When As$_{2}$S$_{3}$ (arsenious sulfide) (P6$_{3}$) (temperature: 600, bands: hse06, doping: 21) is calculated with r2SCAN's bands fitted to HSE06's (with spin-orbit coupling), the bandgap of the input band structure (HSE06 with spin-orbit coupling, negative if the bands overlap) is 1.91 eV.
When Ta3WS8 (Imm2) is calculated with r2SCAN, the photon-energy span of the optically clear window above the lowest-lying plasmon mode is 0.69 eV, the hyperbolic bandwidth is 0.30 eV, the chroma C* is 7, the L* value is 59, the a* (+ red, − green) is -2 and the colour coordinate b* is -7.
We ran HSE06 on InB3O6 (R-3) and found that its calculated E$_{gap}$ is 5.70 eV.
We ran HSE06 on O6 Pt2 V1 (C2/m) (temperature: 300) and found that its 4ph share of the total scattering rate of heat-carrying phonons at 300 K (HSE06 phonon BTE) is 4.4 % and its mean free path above which phonons carry half of the heat at 300 K (Boltzmann transport, HSE06) is 104.0 nm.
We ran r2SCAN on SrBe2Si2O7 (Pmn21) and found that its mass density is 3.56 g/cm^3, its decomposition energy ΔE$_{d}$ (compound minus competing phases) is -8 meV per atom and its cohesive energy (E$_{coh}$) is 6.35 eV/atom.
When ordered Na$_{0.2}$Li$_{0.8}$F (Cmc2$_{1}$) is calculated with r2SCAN, the mass density is 2.24 g/cm^3, the decomposition energy ΔE$_{d}$ (compound minus competing phases) is 54 meV per atom and the cohesive energy (E$_{coh}$) is 4.25 eV/atom.
We ran r2SCAN on Fe1 Ni2 Pd1 (P4/mmm) and found that its cell volume per atom is 12.1 Å³ per atom.
We ran HSE06 on Bi1 Cl1 Dy1 Nd1 O4 (P4mm) and found that its cell volume per atom is 17.5 Å³ per atom.
When the (102) surface of SrCaSn2O6 (Pmmn) is calculated with r2SCAN, the γ$_{surf}$ is 1.15 J/m^2.
When Ir3 Rh1 S6 (R3) (temperature: 300) is calculated with HSE06, the lattice thermal conductivity along the most conductive direction at 300 K from the Boltzmann transport equation with HSE06 is 35.72 W m⁻¹ K⁻¹, the orientation-averaged phonon thermal conductivity at 300 K excluding phonon-isotope scattering (BTE with the HSE06 hybrid functional) is 34.85 W m⁻¹ K⁻¹, the 4ph share of the total scattering rate of heat-carrying phonons at 300 K (HSE06 phonon BTE) is 2.1 %, the mean free path above which phonons carry half of the heat at 300 K (Boltzmann transport, HSE06) is 185.6 nm, the aa component of the lattice thermal conductivity tensor at 300 K (phonon Boltzmann equation, DFT-HSE06) is 33.46 W m⁻¹ K⁻¹ and the κ$_{L}$ along b at 300 K (BTE, HSE06) is 33.46 W m⁻¹ K⁻¹.
We ran r2SCAN on the (100) facet of Cr1 Cs2 Te2 (Ibam) and found that its vacuum work function is 1.73 eV.
We ran PBEsol on B1 O1 Y3 (C2/m) and found that its cell volume per atom is 19.3 Å³ per atom.
We ran r2SCAN+rVV10 on P$_{2}$O$_{3}$ (phosphorus(III) oxide) (P2$_{1}$/c) and found that its magnetization M is 0.00 μB per atom.
When Bi2 Pb1 Te4 (R$\bar{3}$m) is calculated with HSE06+D3, the calculated minimum direct band gap is 0.88 eV, the mass density is 8.19 g/cm^3 and the decomposition energy ΔE$_{d}$ (compound minus competing phases) is 16 meV per atom. Measurements on Bi2 Pb1 Te4 (R-3m) find a density of 7.93 g/cm³ (trigonal, X-ray density).
When InS (indium(II) sulfide) (P31m) is calculated with TASK, the calculated difference between the minimum direct gap and the fundamental gap with the TASK functional is 0.11 eV.
When C2 Sc1 W1 (P6$_{3}$/mmc) is calculated with r2SCAN, the mass density is 9.48 g/cm^3, the decomposition energy ΔE$_{d}$ (compound minus competing phases) is 19 meV per atom, the cohesive energy (E$_{coh}$) is 7.26 eV/atom and the density of states at the Fermi level is 0.74 per eV per atom.